Simulation summary

DFT-r2SCAN run on Y3Pt2Ga9 in No. 71 finished: states at Fermi level with spin-orbit coupling = 0.28 per eV per atom
DFT-r2SCAN run on MgNi5As2 in No. 71 finished: interband ε2 (3 eV) = 10, interband ε2 (5 eV) = 6.2
DFT-r2SCAN run on Ca3AgAu4 in No. 123 finished: plasma frequency = 5.27 eV, rms Fermi velocity = 7.80 ×10⁵ m/s, resistivity times mean free path = 14.6 ×10⁻¹⁶ Ω m², lowest plasma frequency = 5.21 eV, highest plasma frequency = 5.41 eV, resistivity times mean free path along best axis = 13.6 ×10⁻¹⁶ Ω m²
DFT-r2SCAN run on Ba3Ag2Au4 in No. 12 finished: states at Fermi level with spin-orbit coupling = 0.33 per eV per atom
DFT-r2SCAN run on LiPb2IO6 in No. 12 finished: volume = 12.9 Å³ per atom
r²SCAN+rVV10 run on P2N7H12Br in No. 2 finished: bulk modulus = 17 GPa
DFT-r2SCAN run on MgIr2Ge in Fm-3m finished: volume = 14.1 Å³ per atom
DFT-r2SCAN run on La2Pt8Sb in Amm2 finished: states at the Fermi level per eV per atom of its element (La 5d) = 0.31, states at the Fermi level per eV per atom of its element (La 4f) = 0.045, states at the Fermi level per eV per atom of its element (Pt 5d) = 0.42, states at the Fermi level per eV per atom of its element (Sb 5s) = 0.055, states at the Fermi level per eV per atom of its element (Sb 5p) = 0.30